- SiO2(101) (α-cristobalite, 4.9 single silanols/nm²), reaction Mg-O-H* + SiCl4 → Mg-O-SiCl3* + HCl (next cycle's ligand exchange; following O-H* + MgCp2 → O-Mg(C5H5)* + CpH and then O-Mg(C5H5)* + H2O → O-Mg(OH)* + CpH; the grafted Mg is bonded to two O and one OH of the surface), lateral cell size 1.63 nm²: r2SCAN+rVV10 (remark: not checked against measurements; the starting surface has a lower form) E(pre-reaction complex) − E(surface) − E(gas-phase reactant) -1.49 eV, ΔE from infinitely separated reactants to infinitely separated products -0.75 eV, ΔE from infinitely separated reactants to infinitely separated products for the best of the sites tested -0.98 eV, energy change on going from infinitely separated reactants to surface-bound products, before any desorb -1.21 eV, energy of desorption of the volatile reaction product 0.47 eV